DFT results

## orthorhombic WVO5 [#31]
WC results
electronic density of states near the Fermi level (within about 0.4 eV): 0.149 states/eV per atom
spin polarisation of the electronic states near the Fermi level: 39.91 %
largest atomic spin magnetic moment: 0.783 μ_B

## hexagonal Mo3W2NbS6Se6 [#189], -1.5% uniaxial strain along [0001]
GFN1-xTB (tight binding) results
electronic density of states near the Fermi level (within about 0.4 eV): 0.291 states/eV per atom
ΔE vs. the undeformed cell: 1.145 meV atom⁻¹
uniaxial tensile stress (negative in compression): -1.449 GPa

## hexagonal ZrHf5N6 [#187], at 4 GPa
LDA results
electronic density of states near the Fermi level (within about 0.4 eV): 0.248 states/eV per atom

## trigonal Sn6CuAg5 [#164], -0.5% biaxial strain in the (0001) plane
vdW-DF-cx results
electronic density of states near the Fermi level (within about 0.4 eV): 0.356 states/eV per atom
mean in-plane normal stress in the tension-positive convention: -0.613 GPa

## trigonal Al2Nb3Ti3C4 [#164], +2% biaxial strain in the (0001) plane
r²SCAN results
electronic density of states near the Fermi level (within about 0.4 eV): 0.317 states/eV per atom
ΔE vs. the undeformed cell: 12.83 meV atom⁻¹
mean in-plane normal stress in the tension-positive convention: 7.846 GPa

## monoclinic Pt8GeSi7 [#6], -0.75% biaxial strain in the (010) plane
r²SCAN results
electronic density of states near the Fermi level (within about 0.4 eV): 0.232 states/eV per atom
ΔE vs. the undeformed cell: 1.563 meV atom⁻¹
mean in-plane normal stress in the tension-positive convention: -1.891 GPa

## monoclinic VWHf2O8 [#12], -3% biaxial strain in the (001) plane
PBE results
electronic density of states near the Fermi level (within about 0.4 eV): 0.420 states/eV per atom
spin polarisation of the electronic states near the Fermi level: 63.18 %
largest atomic spin magnetic moment: 2.038 μ_B
ΔE vs. the undeformed cell: 18.45 meV atom⁻¹
mean in-plane normal stress in the tension-positive convention: -7.995 GPa

## hexagonal W2NbTaSe8 [#187]
PBE+D3(BJ) results
electronic density of states near the Fermi level (within about 0.4 eV): 0.376 states/eV per atom
G_VRH: 35.57 GPa
polycrystalline Young's modulus (Hill): 87.71 GPa
elastic stiffness c11: 174.3 GPa
elastic stiffness c12: 45.74 GPa
elastic stiffness c13: 10.07 GPa

## orthorhombic FeSe [Cmme], +1.5% biaxial strain in the (001) plane
rVV10 results
electronic density of states near the Fermi level (within about 0.4 eV): 0.649 states/eV per atom
largest atomic spin magnetic moment: 1.997 μ_B
ΔE vs. the undeformed cell: 1.569 meV atom⁻¹
mean in-plane normal stress in the tension-positive convention: 0.916 GPa

## rhombohedral Ni4Pd3 [#166], no spin
PBE results
remark: doubtful
electronic density of states near the Fermi level (within about 0.4 eV): 1.964 states/eV per atom

## TaNbWC3 [P-6]
PBE results
remark: doubtful
electronic density of states near the Fermi level (within about 0.4 eV): 0.462 states/eV per atom

## tetragonal NbZrCN [#99], -1.5% uniaxial strain along [001]
revPBE results
electronic density of states near the Fermi level (within about 0.4 eV): 0.375 states/eV per atom